Task: estimate the HSE06 result for BeCu2SiSe2S2 in #5.
Answer: net magnetization 0.00 μ_B/atom

Q: What does r2SCAN give for Ni3Zn2Ge4 in P-3m1?
A: The crystallographic density Dx is 7.43 g/cm³, the energy relative to competing phases is 62 meV per atom, the atomization energy per atom is 3.74 eV per atom and the N(EF) is 0.33 per eV per atom.

Q: What does r2SCAN give for Ni6GaGe in Fm-3m?
A: The E_form is -0.26 eV per atom.

Task: estimate the r2SCAN+rVV10 result for C4H2B3N3 in #160.
Answer: E_form -0.73 eV per atom

Q: What does r2SCAN+U give for AlScNiO4 in #91?
A: The E_form is -2.93 eV per atom.

Task: estimate the r2SCAN+rVV10, against HSE06's band edges result for interstitial H in CuHgBeGaTe4 in I-4.
Answer: defect donor level below the conduction band edge 0.76 eV, acceptor level above the VBM 0.40 eV, ionization energy of the deepest defect level, measured from the nearer band edge 0.40 eV and ΔE_form(H_i, q = +1) at the VBM 1.51 eV

Task: estimate the r2SCAN result for Ga2CuDy2O7 in #58 (remark: 4f moments left out).
Answer: maximum local moment m_max 0.65 Bohr magnetons, magnetization 0.00 T and energy by which FM order is favored over the best competing order -9 meV per magnetic atom

Task: estimate the r2SCAN result for Pt2Ni3 in #166.
Answer: E_form 0.00 eV per atom

Task: estimate the r2SCAN result for the (0001) surface of Al4V7O16 in R-3m.
Answer: γ_surf 1.19 J/m2

Q: What does r2SCANh give for CdHgP8 in #2?
A: The theoretical VBM–CBM gap is 1.35 eV.

Task: estimate the the study of adsorption in HSE06+D4 (starting from r2SCAN's structures) result for the (100) FeCuS2 surface in #33 (slab: large).
Answer: HSE06-D4 adsorption energy of CO -0.71 eV

Q: What does r2SCAN+rVV10 give for In2La5K2Te6 in #164?
A: The bulk elastic modulus is 38 GPa.

Q: What does r2SCAN give for SnMgO3 in #161?
A: The bulk elastic modulus is 176 GPa.

Task: estimate the r2SCAN result for a neutral N vacancy in NaSr2CoN3 in P21/m (N-rich).
Answer: energy of formation 1.02 eV

Q: What does r2SCAN give for the (110) AlAu surface in #129?
A: The γ_surf is 0.49 J/m2.

Q: What does HSE06 give for V3Zr2CsO12 in #198?
A: The theoretical VBM–CBM gap is 4.56 eV.